DFT results

β-Si₃N₄ (P6₃/m, no. 176), complex of a B-on-Si substitution and a missing N atom; PBE0 (remark: B_Si–v_N(-2) has rearranged away from the named sites); E_b (B_Si[-] + V_N[-] ⇌ (B_Si–V_N)[2-], positive = bound): -0.66 eV